DFT results

formula	symmetry	method	result
Sr2TaN3	Cmc21	r2SCAN	quadrupole coupling size (Ta) 1476 MHz; highest NQR line (Ta) 310 MHz
K3Co2Cl2F5	Imm2	r²SCAN+U	quadrupole coupling size (Cl) 14.8 MHz; highest NQR line (Cl) 7.41 MHz
LaIrGa	P-62m, hexagonal	r2SCAN	quadrupole coupling size (Ga) 23.6 MHz; highest NQR line (Ga) 13.2 MHz
V2Pd2Pt	Cmmm, orthorhombic	r2SCAN	quadrupole coupling size (Pd) 88.4 MHz; highest NQR line (Pd) 25.9 MHz
C15H16BrNO4	P21	r²SCAN+rVV10	quadrupole coupling size (Br) 561 MHz; highest NQR line (Br) 281 MHz
Sc3Cu2In	P4/mmm, tetragonal	r2SCAN	quadrupole coupling size (In) 134 MHz; highest NQR line (In) 22.3 MHz
Fr2NaMoCl6	Fm-3m, cubic	r²SCAN+U+rVV10	quadrupole coupling size (Cl) 22.5 MHz; highest NQR line (Cl) 11.2 MHz
NbPd2Pt2	C2/m, monoclinic	r2SCAN	quadrupole coupling size (Pd) 53.5 MHz; highest NQR line (Pd) 14.9 MHz